| Compound | Space group | Functional | Remark | Result |
|---|---|---|---|---|
| Tl4O4Cl2IBr | No. 42 | SOGGA11 | doubtful | hole mass (harmonic mean over directions) 0.993 m_e |
| NaLi2Nb3O6 | No. 8 | PBEsol | - | longitudinal speed of sound in a polycrystal 6.918 km/s; transverse speed of sound in a polycrystal 3.893 km/s; elastic Debye temperature 597.2 K |
| Gd3KNa2S6 | C2/m | SevenNet-0 (machine-learned potential) | - | volume 24.9 Å³/atom |
| Zr3Nb5Pd2 | No. 38 | PET-MAD-S 1.6 (machine-learned potential) | doubtful: the cell and its end members may not have kept one structure | energy of mixing from Nb4Pd and Zr4Pd in the Fmmm structure 75.27 meV/atom |